DFT results

trigonal ordered Cd0.5Zn0.5Te [P3m1, #156] by Stillinger-Weber (force field) → volume per atom 31 Å³ per atom
tetragonal calcium cobalt molybdenum oxide Ca2CoMoO6 [I4/m, #87] by PBE+U → volume per atom 12 Å³ per atom
cubic Pd-In compound PdIn [Pm-3m, #221] by rSCAN → average DOS within approximately ±0.2 eV of the Fermi level 0.320 states/eV per atom, mean Fermi speed 11.35 10⁵ m/s
fcc gold by GGA-PBE → mass density 18.00 g/cm3, unit-cell edge length a 4.173 Å, mean Au-site bond distance (CN = 12) 2.951 Å; vs measured: density = 19.32 g/cm³ (ccp, 293 K), a = 4.079 Å (fcc, 298 K, X-ray diffraction)